First-principles data

Formula & Case & Method & Remark & Minimum interatomic distance between O of the adsorbed molecule and Cu of the substrate surface [Å] & h(Ru) of the precursor above the uppermost heavy atom of the unperturbed layer [Å] & net charge of the adsorbed molecule by Bader charge analysis [e] \\
\hline
clean (111) facet of Cu & RuO4 adsorbed on a full inhibitor layer of acetylacetone (enol) (bound by Hacac → C5H7O2* + ½ H2; 2.7 per nm²), less one molecule per cell,, supercell area of 1.48 nm² & r2SCAN+rVV10 & the inhibitors move aside, over an unknown barrier & 1.97 & -1.1 & -2.13 \\